Computed values

formula; space group; functional; result
Mg6LaSi2; P4/mmm, No. 123; DFT-r2SCAN; "absorption cross section per unit volume of a small sphere in water from 400 to 700 nm 13 μm²/μm³; absorption cross section per unit volume of a small sphere in water from 700 to 1350 nm 3.8 μm²/μm³"
TcCs2Cl5F; I4mm, No. 107; r2SCAN+rVV10; "ab-plane hole mass 7.9 mₑ; c-axis hole effective mass 4.3 mₑ"
IrRhCo2; I-4m2, No. 119; DFT-r2SCAN; "perceptual lightness L* 88; CIELAB red-green coordinate a* -3; CIELAB b* (+ yellow, − blue) 0.00; C* 3"
LaAuAl; Pnma; DFT-r2SCAN; "real part ε1 of the complex permittivity for 633 nm light 0.71; Im(ε) at 633 nm 20"